With r²SCAN on r²SCAN+rVV10 geometries, we obtain for a surface Si atom (bonded to 3 Si, and to C of the adsorbate; 1.8 Å below the adsorbate-free surface's top heavy atom) beside reacted AlHMe2 (split into CH4AlCl (with Cl from the slab, on Cl) and CH3 (on Si)) on Cl–Si(100)(2×1) with one Si–Cl bond per dimer atom (areal coverage of 0.85 per square nanometer) (remark: other products may be lower) a Si Bader charge (ground state) of 0.94 e and a Bader charge on Si in the core-hole state, including the charge of the hole of -0.59 e.